Calculated properties

Calculations on gas-phase ligand exchange between NbCl5 and AlH3 to form NbHCl4 and AlH2Cl with ωB97X-D3(BJ) yield a d(Nb-Cl) for the reacting bond of reactant 1 of 2.30 Å, a Nb–Cl Mayer bond order in the first reactant (reacting bond) of 1.13, a Hirshfeld charge of Nb in the first reactant of 0.74 e, an Al–H interatomic distance for the bond undergoing reaction in the second reactant of 1.59 Å, a Mayer bond order of the second reactant's reacting aluminum–hydrogen bond of 0.95 and a Hirshfeld atomic charge q(Al) in the second reactant of 0.49 e.

With ωB97X-D3(BJ), we obtain for the reactant adduct in the vapor-phase protolysis step NbCl5 + N2H4 → Nb(NH2NH)Cl4 + HCl (multiplicity: singlet) a Nb–Cl distance (bond broken in the reaction) of 2.32 Å, a Nb-Cl Mayer bond order (bond broken by the reaction) of 1.09, a H–N distance (bond broken in the reaction) of 1.02 Å, a H-N Mayer bond order (bond broken by the reaction) of 0.98, a separation of the niobium and nitrogen atoms between which the reaction forms a bond of 2.34 Å and a bond order (Mayer) of the Nb–N bond formed on going from reactants to products of 0.52.

With ωB97X-D3(BJ), we obtain for the product complex of the gas-phase ligand exchange Nb(CH3)3Cl2 + AlH3 → NbH(CH3)3Cl + AlH2Cl (singlet) a Nb–Cl distance (bond broken in the reaction) of 3.90 Å, a Nb-Cl Mayer bond order (bond broken by the reaction) of 0.04, an Al–H distance (bond broken in the reaction) of 1.69 Å, an Al-H Mayer bond order (bond broken by the reaction) of 0.46, a separation of the niobium and hydrogen atoms between which the reaction forms a bond of 1.88 Å and a bond order (Mayer) of the Nb–H bond formed on going from reactants to products of 0.47.

Calculations on the initial complex formed between NbCl5 and SiH2 in the gas phase en route to the insertion product Nb(SiH2Cl)Cl4 (multiplicity: singlet) with ωB97X-D3(BJ) yield a Nb–Cl distance (bond broken in the reaction) of 2.52 Å, a Nb-Cl Mayer bond order (bond broken by the reaction) of 0.59, a separation of the niobium and silicon atoms between which the reaction forms a bond of 3.14 Å, a bond order (Mayer) of the Nb–Si bond formed on going from reactants to products of 0.29, a separation of the silicon and chlorine atoms between which the reaction forms a bond of 2.26 Å and a bond order (Mayer) of the Si–Cl bond formed on going from reactants to products of 0.69.

With ωB97X-D3(BJ), we obtain for the product-side complex on the gas-phase ligand-exchange pathway from NbCl5 + Zn(C2H5)2 to Nb(C2H5)Cl4 + Zn(C2H5)Cl (multiplicity: singlet) a Nb–Cl distance (bond broken in the reaction) of 2.55 Å, a Nb-Cl Mayer bond order (bond broken by the reaction) of 0.66, a Zn–C distance (bond broken in the reaction) of 4.22 Å, a Zn-C Mayer bond order (bond broken by the reaction) of 0.00, a separation of the niobium and carbon atoms between which the reaction forms a bond of 2.11 Å and a bond order (Mayer) of the Nb–C bond formed on going from reactants to products of 1.15.

With ωB97X-D3(BJ), we obtain for the transition state of the gas-phase ligand exchange NbCl5 + Si2H6 → NbHCl4 + SiH3SiH2Cl (singlet path) a bond-breaking Nb···Cl distance of 2.58 Å, an order of the breaking niobium-chlorine bond from Mayer analysis of 0.55, a bond-breaking Si···H distance of 1.75 Å, an order of the breaking silicon-hydrogen bond from Mayer analysis of 0.31, a r(Nb–H) for the bond being formed of 1.78 Å and a BO_Mayer(Nb–H) of the forming bond of 0.59.

With ωB97X-D3(BJ), we obtain for the product-side complex on the gas-phase ligand-exchange pathway from NbCl5 + Al(CH3)3 to Nb(CH3)Cl4 + Al(CH3)2Cl (multiplicity: singlet) a Nb–Cl distance (bond broken in the reaction) of 2.60 Å, a Nb-Cl Mayer bond order (bond broken by the reaction) of 0.59, an Al–C distance (bond broken in the reaction) of 3.66 Å, an Al-C Mayer bond order (bond broken by the reaction) of 0.00, a separation of the niobium and carbon atoms between which the reaction forms a bond of 2.15 Å and a bond order (Mayer) of the Nb–C bond formed on going from reactants to products of 1.13.

Calculations on the gas-phase reaction NbCl5 + H2O2 → Nb(OOH)Cl4 + HCl with ωB97X-D3(BJ) yield a d(Nb-Cl) for the reacting bond of reactant 1 of 2.30 Å, a Nb–Cl Mayer bond order in the first reactant (reacting bond) of 1.13, a Hirshfeld charge of Nb in the first reactant of 0.74 e, a H–O interatomic distance for the bond undergoing reaction in the second reactant of 0.97 Å and a Mayer bond order of the second reactant's reacting hydrogen–oxygen bond of 0.98.

Calculations on gaseous NbCl⁻ (sextet, anion of: niobium monochloride) with ωB97X-D3(BJ) (remark: a ground state's spin is unsure) yield a Nb–Cl distance of 2.454 Å.